DFT results

formula  space group  case  method  remark  top optical phonon [cm⁻¹]
Ca8AgPd3  P422  -  r²SCAN  without LO-TO splitting  205
Mg$_{2}$Pd$_{3}$Zn  P4/mmm  -  GGA-PBEsol  without LO-TO splitting  294
BaHSI  P6$_{3}$mc  -  r2SCAN+D3(BJ)-ATM  without LO-TO splitting  2695
InGa$_{3}$P$_{3}$As  Amm2  uniaxial [001] strain of -0.5%  HSE  without LO-TO splitting  366
W$_{2}$IrAg  Pmmm  -  MACE-MPA-0 (machine-learned potential)  without LO-TO splitting  188
TiNiGe  Pnma  -  r²SCAN  without LO-TO splitting  314
Sr$_{2}$RuAlO$_{6}$  Fm$\bar{3}$m  (001)-plane biaxial strain: +1.5%, cell clamped out of plane  HSE12s  not the ground state; without LO-TO splitting  834
CaMg2Ag2  I4/mmm  -  LDA  without LO-TO splitting  305
CdPbF$_{6}$  R$\bar{3}$  under biaxial strain of +1.5% in the (0001) plane  GGA-PBEsol  without LO-TO splitting  523
FePd  I4$_{1}$/amd  (001)-plane biaxial strain: +1%, cell clamped out of plane  HSE  without LO-TO splitting  237
Sn$_{3}$Se$_{2}$Te  P2$_{1}$/m  -  MACE-MPA-0 (machine-learned potential)  without LO-TO splitting  151
ZrRuRhGa  F$\bar{4}$3m  -  r²SCAN  without LO-TO splitting  217